First-principles data

Formula, System, Method, Remark, Result
Ru(0001) with one hcp-bound O atom per four top-layer Ru atoms (2×2 periodicity), "C atom (bonded to 3 H and C) of intact adsorbed BuNH2, coverage 0.99 per nm²", RPBE ΔSCF on r2SCAN+rVV10 geometries, "its lab check passed, but had no case like this; the hole is probably overscreened in this small cell", BE(C 1s) relative to the Fermi edge with single-line experimental calibration 284.75 eV
α-cristobalite SiO2(101) with 4.9 single silanols per nm², "C atom (in C6H15HfN2; bonded to 3 H and C; 2.5 Å above the adsorbate-free surface's top heavy atom) of the adsorbed product of the step O-Hf(NEtMe)3* → O-Hf(NEtMe)(NMeCHMe)* + HNEtMe (earlier: Hf(NEtMe)4 binds at O-H and loses NEtMe as HNEtMe), coverage 0.61 per nm²", HSE06 ΔSCF on r2SCAN+rVV10 geometries, "its lab check passed, but had no case like this; the product may have lower forms", BE(C 1s) relative to E_vac of the surface prior to adsorption (single-line experimental calibration) 289.32 eV
"gaseous (benzene)(1,3-cyclohexadiene)ruthenium (Ru(C6H6)(chd))", "C atom (bonded to H, 2 C and Ru; C-C 1.43 to 1.52 Å, C-Ru 2.16 Å; one of 2 alike), isolated molecule", HSE06 ΔSCF on r2SCAN+rVV10 geometries, "its lab check passed, but lacked some of these elements", "C 1s core ionization energy (vacuum-level reference, calibrated using one measured peak) 289.12 eV; ΔEB(C 1s) relative to C bound to 4 H in CH₄(g) -1.72 eV"
clean Si(100)-p(2×2) with buckled dimers, "C atom (bonded to H and 2 C; one of 2 alike) of intact adsorbed Pt(MeCp)Me3, coverage 0.85 per nm²", r2SCAN ΔSCF on r2SCAN+rVV10 geometries, "its lab check passed, but had no case like this; partly dissociated, with a bond stretched by over 18%; at best metastable, as a reacted form is lower; less sure, as electrons probably drifted into a level that the hole pulls down", BE(C 1s) relative to E_vac of the surface prior to adsorption (single-line experimental calibration) 288.96 eV